Computed values

r²SCAN on HSE06 geometries run on 4H-SiC [P63mc], Mo on Si's site, 4H polytype, charge 0, spin 1, on the quasi-cubic site of Si, about C3v symmetry, nucleus: C with 3 Si at 1.86 to 1.87 Å and 1 Mo at 2.02 Å, 2.02 Å from the atom with the most spin, mean of 3 alike (remark: in a test radical the isotropic part was over 25% off the all-electron value) finished: isotropic ¹³C hyperfine coupling constant = -8.82 MHz, b(¹³C) (where A∥ = a + 2b) = 0.57 MHz
PBEsol on HSE06 geometries run on diamond (carbon), substitutional tungsten, charge -1, spin 1/2, about D2d symmetry, nucleus: C with 4 C at 1.52 to 1.54 Å, 5.06 Å from the atom with the most spin, mean of 4 alike finished: isotropic ¹³C hyperfine coupling constant = 4.41 MHz, b(¹³C) (where A∥ = a + 2b) = 0.14 MHz, net spin within the atom's Voronoi cell = 0.002 electrons